We ran GGA-PBEsol on TaSi2 (P6222) (C40 structure, in tension along [2-1-10], other stresses relaxed) and found that its true tensile stress (at 15% tensile strain) is 29.4 GPa, its true tensile stress (at 17.5% tensile strain) is 30.3 GPa, its true tensile stress (at 20% tensile strain) is 30.2 GPa and its true tensile stress (at 22.5% tensile strain) is 29.5 GPa.
When the reaction N-H* + Si(NCO)4 → N-Si(NCO)3* + HNCO (first ligand exchange) on β-Si3N4(0001) with 6.0 NH2 and 6.0 NH per nm² (1.50 nm² cell) is calculated with rev-vdW-DF2//r2SCAN+rVV10 (remark: not checked against measurements), the adsorption energy before reaction (negative if bound) is -0.57 eV, the reaction energy (from the separated reactants to the separated products) is -0.46 eV, the reaction energy (from the separated reactants to the adsorbed products, before desorption) is -0.89 eV and the desorption energy of the gaseous product is 0.42 eV.
When the gas-phase protolysis Pt(CH3)2CpCl + HCl → Pt(CH3)CpCl2 + CH4 is calculated with transition-state theory with Eckart tunneling on PW6B95-D3(BJ)//ωB97X-D3(BJ) (remark: the same calculation in ωB97M-V missed its lab check on rates), the log10 of the rate constant in cm³ molecule⁻¹ s⁻¹ (100 °C, high-pressure limit) is -31.8, the log10 of the rate constant in cm³ molecule⁻¹ s⁻¹ (200 °C, high-pressure limit) is -27.9, the log10 of the rate constant in cm³ molecule⁻¹ s⁻¹ (300 °C, high-pressure limit) is -25.3 and the log10 of the rate constant in cm³ molecule⁻¹ s⁻¹ (400 °C, high-pressure limit) is -23.5.
We ran rev-vdW-DF2 on HiPr-amd adsorbed on Al/Cu-terminated θ-CuAl2(101) (HiPr-amd: N,N'-diisopropylacetamidine) and found that its zero-point energy change on adsorption is 0.07 eV, its net Bader charge on the adsorbate is -0.15 e, its work function change on adsorption (one adsorbate per 1.88 nm²) is -1.31 eV and its highest harmonic wavenumber of the adsorbate is 3479 cm-1.
We ran optB88-vdW//rev-vdW-DF2 on the reaction TiCp2(NH)* → TiCp2* + NH* on N/Ti-terminated TiN(100) (remark: the same calculation in rev-vdW-DF2 missed its lab check) and found that its activation barrier from the adsorbed reactant is 2.41 eV.
We ran optB86b-vdW on r2SCAN geometries on Os incorporated on the Si sublattice (Os(Si)) in MoSi2 (moly disilicide) (I4/mmm) (element-rich limits at μ_i = μ_i(pure element) or where a vacancy formation energy reaches zero, other compounds neglected) (remark: not checked against measurements; may not be converged with the cell's size) and found that its solution energy (Mo-rich, Os from bulk Os) is 3.16 eV and its solution energy (Si-rich, Os from bulk Os) is 3.85 eV.
We ran HSE06+D3(BJ) on the Hf_Mo substitutional defect near the interface of amorphous HfO2 on 1L MoS2 (3.0 Å into the monolayer MoS2 from interface 2, at a site bonded to 6 S, Fermi level at the VBM of monolayer MoS2, against hcp Hf and bcc Mo) (remark: one site in one model; a hybrid's energy for a metal is a doubtful reference; not checked against measurements) and found that its formation energy (charge +1) is -0.69 eV, its formation energy (charge -1) is 0.14 eV and its formation energy (charge -2) is 1.30 eV.
We ran GGA-PBEsol on layered hexagonal (held flat) GaN with Mg on 16.7% of the cation sites and Zr on 16.7% of the cation sites (clamped to the wurtzite phase's (0001) plane at +2% biaxial strain, one quasi-random Ga32Mg8Zr8N48 cell) (remark: the same calculation in HSE06 missed its lab check) and found that its calculated band gap (counting any defect levels) is 1.33 eV.
We ran r2SCAN+rVV10 on initially bare Si(111), with adatoms and rest atoms (2×2), after adsorbing 19.5 F per nm² (1.53 nm² cell) (remark: a rebuilt layer, which a real surface needn't reach; from a provisional projection) and found that its mean ICOHP of the intact back bonds to Si before the modification (surface Si bonded to 1 F of the added atoms) is -5.21 eV and its mean ICOHP of the intact back bonds to Si after the modification (surface Si bonded to 1 F of the added atoms) is -5.58 eV.
When a Si-site vacancy (V(Si)) in sinoite (disilicon dinitride oxide) (lowest-energy configuration for each charge state) is calculated with HSE (remark: not checked against measurements), the change in formation energy at a hydrostatic volume change of -1.5% (charge 0) is -136 meV, the change in formation energy at a hydrostatic volume change of +1.5% (charge 0) is 137 meV, the change in formation energy at -2% biaxial strain in the (001) plane (charge 0) is -695 meV, the change in formation energy at +2% biaxial strain in the (001) plane (charge 0) is 645 meV, the change in formation energy at -1% strain under uniaxial stress along [100] (charge 0) is -2 meV and the change in formation energy at +1% strain under uniaxial stress along [100] (charge 0) is -11 meV.
When the recoil ejection of F from the surface of initially clean Al(110) with 26.7 F atoms added per nm² (individual trajectory of fluorine recoiling perpendicularly outward from the very top of the slab, initial kinetic energy 9.202 eV, 2 F–Al bonds to the surface, 0 K, 0.90 nm² cell) is calculated with r2SCAN molecular dynamics, the gain in potential energy (at 5.72 fs) is 1.38 eV, the gain in potential energy (at 12.21 fs) is 3.51 eV, the gain in potential energy (at 18.61 fs) is 4.90 eV, the gain in potential energy (at 27.78 fs) is 6.10 eV, the gain in potential energy (at 38.74 fs) is 6.84 eV and the gain in potential energy (at 49.13 fs) is 7.18 eV.
When Hg incorporated on the Ge sublattice (Hg(Ge)) in argutite (germanium(IV) oxide) (charge 0, spin 1, about D2h symmetry, nucleus: Ge with 6 O at 1.84 to 1.91 Å, 3.49 Å from the atom with the most spin, mean of 4 alike) is calculated with r2SCAN on HSE06 geometries, the quadrupole coupling eQVzz/h of ⁷³Ge is 24.5 MHz and the net spin on the atom (in its Voronoi cell) is 0.001 electrons.